Simulation summary

| formula | space group | method | mean electronic dielectric constant ε_∞ | orientationally averaged refractive index in the long-wavelength limit | birefringence (n_e − n_o) |
|---|---|---|---|---|---|
| MgK2ZnH6 | Fm-3m | r2SCAN+D4 | 4.029 | 2.007 | 0.000 |